First-principles data

Crystal & Symmetry & System & Theory & Remark & Result \\
\hline
RuCaSrH₆ & F4̄3m & - & LDA & - & compression modulus 61 GPa \\
ZnY₃ & P4/mmm & neutral interstitial O atom (Oᵢ), 32-atom cell, Y-rich & vdW-DF2 & doubtful: it includes the strain energy of another functional's geometry & energy of formation -6.30 eV \\
Al₃CuY₃Si₂ & P31m & Al-site Ga (GaAl), 1 in 9 & PBEsol & - & substitutional energy -0.01 eV \\
CaC₆ & P6₃/mmc & - & HSE06 & - & DOS within ~0.4 eV of E_F 0.180 states/eV per atom; Hill-averaged shear modulus G_H 103.9 GPa; aggregate Young's modulus Y (VRH) 256.6 GPa; elastic modulus C11 761.8 GPa; elastic modulus C12 95.50 GPa; elastic modulus C13 42.20 GPa \\
CaCs₂Se₂ & Ibam & - & PBEsol+D3(BJ) & doubtful: it includes the strain energy of another functional's geometry & formation energy from the elements -1.43 eV atom⁻¹ \\
Ga₃In₅Te₂Se₄S₂ & Pm & - & HSE06+D3 & - & theoretical electronic band gap 1.40 eV \\
AlIn₃As₄ & Cm & neutral In monovacancy (VIn) (site 2 of 6), 48-atom cell & PBEsol & doubtful: it relaxed to a cell whose proportions differ from the given one's by over 8% & total spin magnetic moment of the cell 0.555 μB; max. atomic spin moment m_s 0.060 μB \\
MgCd2ZnO4 & Cmmm & - & LDA & doubtful: it includes the strain energy of another functional's geometry & E_mix (ref. Cd₃ZnO₄ and Mg₃ZnO₄, both Cmmm) 91.08 meV/atom \\
IrMn₂Hf₃ & P4/mmm & Mn-site Ni (NiMn), 1 in 8 & PET-OMat-S (machine-learned potential) & - & substitutional energy -0.51 eV \\
zircon-type lutetium vanadate & I4₁/amd & Lu-site Yb (Yb_Lu), 1 in 6 & r2SCAN & - & a-axis lattice constant 7.021 Å; lattice parameter c 6.217 Å; average distance from the dopant site to its 8 nearest neighbors 2.333 Å; volume change per atom 0.169 % \\
RuVBaO₆ & P312 & (112̄0) surface, 5.1 Å film & r2SCAN & not the ground state & max. atomic spin moment m_s 0.467 μB \\
AsP₃ & R3 & neutral native As interstitial (Asᵢ), 36-atom cell, P-rich & PBEsol & - & energy of formation 1.75 eV \\
BaBiO3 & R3 & Pb substituting for Bi (site 2 of 2), 1 in 8 & r2SCAN & - & a-axis lattice constant 6.093 Å; lattice parameter c 16.89 Å; average distance from the dopant site to its 6 nearest neighbors 2.221 Å; volume change per atom -0.382 % \\
Y₂TeS & P6₃/mmc & (112̄0) surface, 4.0 Å film & HSE06 & doubtful: it includes the strain energy of another functional's geometry & γ_surf 0.78 J/m^2 \\
GaInP₂ & R3̄m & neutral P monovacancy (VP) (next to 1 P), 32-atom cell, from the pure elements & r2SCAN+D3(BJ) & - & energy of formation 1.46 eV \\
ZnV₇ & R3̄m & neutral vanadium monovacancy (v_V) (next to 7 V and 1 Zn), 32-atom cell & HSE06 & - & DOS within ~0.4 eV of E_F 0.803 states/eV per atom \\
MoV₂Nb & P4/mmm & (110) surface, 8.7 Å film & HSE12 & - & E_vac − E_F 4.69 eV \\
CsK2At3 & P-3m1 & (10-10) surface, 18.1 Å film & HSE06 & - & γ_surf 0.22 J/m^2 \\
Li₂TeF₆ & P312 & - & r2SCAN & - & electron band mass 1.54 m_e \\
TiPbLa₂O₆ & R3 & Pb-site Bi (BiPb), 1 in 4 & HSE06 & doubtful & theoretical width of the largest electronic gap close to E_F 1.705 eV \\
Ir₂HfSc & P4/mmm & (110) surface, 4.4 Å film & PBEsol & - & E_vac − E_F 4.04 eV \\
SnMnCa₂Se₄ & P2/m & neutral interstitial O atom (Oᵢ), 32-atom cell & r2SCAN & - & total spin magnetic moment of the cell 20 μB; max. atomic spin moment m_s 4.566 μB \\
Al₄In₂As₅Sb & P3m1 & Al-site Ga (GaAl) (site 2 of 4), 1 in 16 & MACE-MPA-0 (machine-learned potential) & - & substitutional energy 0.25 eV \\
CoRu₅Sc₆ & Immm & - & MACE-MPA-0 (machine-learned potential) & - & cell volume per atom 16.4 Å³/atom \\